Calculated properties

Compound & Space group & System & Functional & Remark & Result \\
\hline
AgPb$_{15}$Te$_{24}$ & P1 & - & r2SCAN+rVV10 & - & bulk modulus B 33 GPa \\
Sn4(C2O4)(PO4)2 & P21/c & - & DFT-r2SCAN & - & bulk modulus B 19 GPa \\
Sr$_2$PdZn & R3m & - & DFT-r2SCAN & - & bulk modulus B 25 GPa \\
BaCu$_4$O$_4$ & P4/nbm & (100) face & DFT-r2SCAN & - & r2SCAN E$_{ad}$(OH) 0.39 eV; r2SCAN E$_{ad}$(OOH) 3.56 eV; r²SCAN relative adsorption energy ΔΔE_ads(OH − OOH) -3.168 eV \\
Sm$_3$NS$_3$ & Pnma & - & DFT-r2SCAN & - & ε$_∞$ (r2SCAN) 6.56 \\
BiScS$_3$ & Pnma & - & r2SCAN+rVV10, without spin-orbit coupling, at 300 K & - & electron density-of-states effective mass 0.44 m0; hole density-of-states effective mass 2.25 m0 \\
Cu$_3$O$_2$(BO$_3$) & P2$_1$/c & - & DFT-r2SCAN & - & degree of elongation of the equilibrium particle shape 1.09; energy of formation of a 5 nm nanocrystal -1.138 eV atom⁻¹ \\
Nb$_{15}$SiB$_{16}$ & Cmm2 & - & DFT-r2SCAN & - & bulk modulus B 263 GPa \\
Lu$_2$HgO$_4$ & C2/m & - & DFT-r2SCAN & - & atomic volume 14 Å³/atom \\
Pb8Zr4Ti3SnO24 & I4mm & - & r2SCANh & - & computed energy band gap 3.4 eV \\
Sr$_{19}$Ga$_9$N$_9$ & C2/m & - & r2SCAN+rVV10 & the magnetic order is undecided & magnetic moment per atom 0.0 μB/atom \\
pyroxene CaNiGe$_2$O$_6$ & - & Va$_{O}$ (q = 0), O-rich conditions & r2SCAN+U & - & ΔE$_f$ 3.7 eV \\
ordered In$_{0.5}$Ga$_{0.5}$N & Pna2$_1$ & - & r2SCAN+rVV10 & - & formation energy per atom -0.4 eV atom⁻¹ \\
InAsS$_4$ & I$\bar{4}$ & - & r2SCAN+rVV10 & - & formation energy per atom -0.3 eV atom⁻¹ \\
Nd$_7$DySe$_8$ & Fm$\bar{3}$m & - & r2SCAN+rVV10 & - & bulk modulus B 83 GPa \\
Hf$_3$Se$_5$ & P31m & - & r2SCAN+rVV10 & - & max. atomic moment 0.09 μB; J$_s$ 0.06 T; absolute spin polarisation at the Fermi level 13 % \\